Computed values

Compound & Symmetry & Functional & Result \\
\hline
BaPd$_{2}$InGa & #129 & r2SCAN & N_5d(E$_{F}$) of Ba in states/(eV·Ba atom) 0.52; N_4d(E$_{F}$) of Pd in states/(eV·Pd atom) 0.24; N_5s(E$_{F}$) of In in states/(eV·In atom) 0.071; N_5p(E$_{F}$) of In in states/(eV·In atom) 0.79; N_4s(E$_{F}$) of Ga in states/(eV·Ga atom) 0.087; N_4p(E$_{F}$) of Ga in states/(eV·Ga atom) 0.52 \\
C$_{14}$H$_{8}$Mn$_{2}$N$_{2}$O$_{10}$ & #14 & r2SCAN+rVV10 & antiferromagnetic transition temperature 5.6 K; T$_{MFA}$ 16 K; Θ$_{CW}$ -16 K; magnon bandwidth 1.6 meV; fastest spin-wave speed 0.89 km/s \\
K$_{3}$OsN$_{3}$ & #63 & r2SCAN & ΔH$_{f}$ -0.29 eV/atom \\
SrMg$_{2}$O$_{3}$ & #71 & r2SCAN & absolute value of the nuclear quadrupole coupling constant of magnesium 4.62 MHz; max. NQR freq. (Mg) 1.38 MHz \\
π-phase Mg$_{3}$FeAl$_{9}$Si$_{5}$ & - & r2SCAN & Fe–Al nearest-neighbor distance 2.39 Å; Al–Si nearest-neighbor distance 2.52 Å; Mg–Si nearest-neighbor distance 2.75 Å \\
Sc2GaBi & Cmcm & r2SCAN & average Bader volume of Sc 12.9 Å3; average Bader volume of Ga 28.8 Å3; average Bader volume of Bi 39.8 Å3 \\
AgV(SO$_{4}$)$_{2}$ & #148 & r2SCAN+U & elastic modulus c$_{11}$ 109 GPa; elastic modulus c$_{12}$ 37.0 GPa; elastic modulus c$_{13}$ 29.0 GPa; elastic modulus c$_{33}$ 40.8 GPa; elastic modulus c$_{44}$ 31.0 GPa; elastic modulus c$_{14}$ 1.2 GPa \\
LaRuCu & Imma & r2SCAN & N_5d(E$_{F}$) of La in states/(eV·La atom) 0.56; N_4f(E$_{F}$) of La in states/(eV·La atom) 0.082; N_4d(E$_{F}$) of Ru in states/(eV·Ru atom) 0.97; N_3d(E$_{F}$) of Cu in states/(eV·Cu atom) 0.10 \\
Sc4IrPd2 & R-3m & r2SCAN & Sc–Pd nearest-neighbor distance 2.79 Å; Sc–Ir nearest-neighbor distance 2.80 Å \\
Y6C2O & C2/m & r2SCAN+rVV10 & average Bader charge of Y 1.17 e; average Bader charge of C -2.43 e; average Bader charge of O -1.58 e \\
YAu4Sn2 & R-3m & r2SCAN & average Bader charge of Y 1.82 e; average Bader charge of Au -0.75 e; average Bader charge of Sn 0.60 e \\
Sb$_{3}$O$_{4}$F & #9 & HSE06 & theoretical smallest direct gap 3.81 eV; theoretical band-gap energy (incl. SOC) 3.62 eV; theoretical SOC-corrected minimum direct gap 3.77 eV \\